Computed values

[strained cells' stresses (r2SCAN)] half-Heusler HfIrSb, temperature: 900, bands: hse06, carriers: holes, doping: 19: longitudinal modulus, as AMSET was given it = 274 GPa
[strained cells' stresses (r2SCAN)] CaZnSbBr (No. 164), temperature: 900, bands: hse06, carriers: electrons, doping: 19: longitudinal modulus, as AMSET was given it = 34 GPa
[strained cells' stresses (r2SCAN+rVV10)] chalcopyrite-ordered Ga2SbAs: longitudinal modulus, as AMSET was given it = 118 GPa
[strained cells' stresses (r2SCAN)] SnGeTe2 (No. 160): longitudinal modulus, as AMSET was given it = 58 GPa